DFT results

MACE-MPA-0 (machine-learned potential) run on β-cristobalite SiO2 [I-42d], +0.8% (001) biaxial strain finished: strain energy Es = 0.283 meV atom⁻¹, average in-plane stress (tensile positive) = 0.359 GPa
r²SCAN run on Pb2HgSn3Se6 [C2/m], -1% uniaxial strain parallel to [010] finished: strain energy Es = 0.494 meV atom⁻¹, uniaxial stress (tension positive) = -0.497 GPa
PET-OMat-S (machine-learned potential) run on CaSn2 [P-3m1], +3% uniaxial strain parallel to [11-20] finished: strain energy Es = 2.864 meV atom⁻¹, uniaxial stress (tension positive) = 0.878 GPa
MACE-MPA-0 (machine-learned potential) run on scheelite-type HfSiO4 [I41/a], +1.2% biaxial strain in the (110) plane finished: strain energy Es = 3.326 meV atom⁻¹, average in-plane stress (tensile positive) = 4.401 GPa